compound	space group	theory	DOS at the Fermi level [per eV per atom]
MgInBi	F-43m	r2SCAN+rVV10	0.017
cubic perovskite CaNiH3	-	DFT (r2SCAN)	0.16
NiPt4Cu	P4/mmm, no. 123	DFT (r2SCAN)	0.67
Ir2Sn3	P63/mmc, no. 194	DFT (r2SCAN)	0.32
SmMgGa	P-62m, no. 189	DFT (r2SCAN)	0.11
Ca3MgO	Pm-3m, no. 221	DFT (r2SCAN)	0.52
La4Sb3S	P2/c, no. 13	r2SCAN+rVV10	0.30
Sr2GaAl7	P-4m2	DFT (r2SCAN)	0.22
K2Ta3WO12	R-3m, no. 166	DFT (r2SCAN)	0.38
VCrGe	Pnma, no. 62	DFT (r2SCAN)	0.38
Sc5Si3	I4/mcm, no. 140	DFT (r2SCAN)	0.74
MgRh4Zn2Sn	R-3m, no. 166	DFT (r2SCAN)	0.30
Pt2GaSi2	P63/mmc	DFT (r2SCAN)	0.27
LiCa2Si3	Pnnm	DFT (r2SCAN)	0.17
BaPd3As	P4/nmm	DFT (r2SCAN)	0.53
hcp aluminum	P63/mmc, no. 194	DFT (r2SCAN)	0.39
ordered Y3AsTe1.5Se0.5	C2/m, no. 12	r2SCAN+rVV10	0.35
MnZn5	Cm	DFT (r2SCAN)	0.36
SrCu2Ga2Al	Cmcm, no. 63	DFT (r2SCAN)	0.20
La2RhPt3Zn4	P-4m2, no. 115	DFT (r2SCAN)	0.48
CrPdAl2	P4/mmm, no. 123	DFT (r2SCAN)	0.25
Ti2Pd9Bi	P4/mmm, no. 123	DFT (r2SCAN)	0.42
La2IrSn2	C2/m, no. 12	DFT (r2SCAN)	0.70
Zr2NiAl5	Pbam, no. 55	DFT (r2SCAN)	0.33